Calculated properties

DFT (r2SCAN) run on MgSiSr (P4₂/mmc) finished: cell volume per atom = 30.0 Å³ per atom
PET-MAD-S 1.6 (machine-learned potential) run on Ti₅W₃ (Cmmm) finished: G_VRH = 33.16 GPa, VRH-averaged elastic modulus E = 93.09 GPa, Poisson's ratio (Hill) = 0.404, aggregate compressional wave velocity V_P = 4.512 km s⁻¹, transverse acoustic velocity v_T in polycrystalline form = 1.813 km s⁻¹, θ_D^el = 241.2 K
DFT (LDA) run on PdV₅ (Cmmm) finished: density of electronic states g(E) within roughly 0.2 eV on either side of the Fermi level = 0.931 states/eV per atom
AM05 run on LaO₆Sr₂Ta (C2/m), in the unit cell of Ba₂LaTaO₆ finished: computed E_gap = 3.47 eV
hybrid DFT (HSE06) run on NbNi₂ (Immm) finished: density of electronic states g(E) within roughly 0.2 eV on either side of the Fermi level = 0.447 states/eV per atom, average electron speed at the Fermi level = 5.990 10⁵ m/s
TPSSh run on InN₂Y (Pmn2₁) finished: computed E_gap = 1.76 eV
optPBE-vdW run on AgBHg₂Se₄ (I4̄), biaxially strained by -1.6% in the (001) plane (remark: without LO-TO splitting) finished: maximum zone-center phonon frequency (no LO-TO splitting) = 508 1/cm
PET-OMAD-S (machine-learned potential) run on chalcopyrite MgP₂Sn (remark: without LO-TO splitting) finished: maximum zone-center phonon frequency (no LO-TO splitting) = 357 1/cm
DFT (r2SCAN) run on MgCu2GeSe4 (I-42m), -3% uniaxial strain along [001] finished: a-axis length = 5.785 Å, c lattice constant = 10.73 Å, theoretical density = 4.995 g cm⁻³, mean nearest-neighbor separation = 2.422 Å, shortest Cu nearest-neighbour distance = 2.403 Å, largest Cu–ligand distance in the first coordination shell = 2.403 Å
DFT (LDA) run on manganese (R3̄m) finished: frequency of the lowest Γ-point optical mode (negative values denote imaginary frequencies) = 134.2 1/cm
r²SCAN+SOC run on Fe₅Hf (F4̄3m), at a pressure of 2.5 GPa finished: density of electronic states g(E) within roughly 0.2 eV on either side of the Fermi level = 0.377 states/eV per atom, largest local magnetic moment (spin contribution) = 3.040 Bohr magnetons, magnitude of the largest atomic orbital magnetic moment = 0.044 Bohr magnetons
DFT (r2SCAN) run on hexagonal palladium monotelluride, under uniaxial strain of +1.2% in the [11̄00] direction finished: density of electronic states g(E) within roughly 0.2 eV on either side of the Fermi level = 0.513 states/eV per atom, average electron speed at the Fermi level = 5.762 10⁵ m/s, energy relative to the unstrained structure = 0.476 meV atom⁻¹, uniaxial normal stress (compression negative) = 0.624 GPa